Crystal, System, Theory, Remark, "log10 of the net turnover frequency in s⁻¹ at 150 °C, neglecting competing reactions", "log10 of the net turnover frequency in s⁻¹ at 250 °C, neglecting competing reactions", "log10 of the net turnover frequency in s⁻¹ at 350 °C, neglecting competing reactions"
amorphous SiO2 with 4.1 OH per 100 Å² of surface, "reaction Mo(CO)6 → Mo(CO)5* + CO at a full inhibitor layer of methanesulfonic acid (bound by MeSO3H + OH* → CH3SO3* + H2O; 3.4 per nm²), 1.45 nm² cell, gas at 10 Pa", transition-state theory on ωB97M-V//r2SCAN+rVV10, not checked against measurements; one patch of a glass that a learned potential made; the slab has a lower form; with estimated vibrations, -14.9, -12.1, -10.2